Simulation summary

At the r²SCAN+rVV10 level, the etch step (*O)2Si(OH)2 + H2O(g) → (*O)Si(OH)3 + *OH (H2O breaking the Si-O back bond) on silanol-terminated alpha-quartz SiO₂ (0001) surface, 9.7 OH nm⁻², all geminal (1.44 nm² cell) (remark: not checked against measurements) shows an initial-state adsorption energy E_ads (negative values indicate binding) of -0.53 eV, an energy change from the separated reactants to the product of 0.23 eV and a reaction energy relative to the separated reactants, at the most favorable site found of 0.05 eV.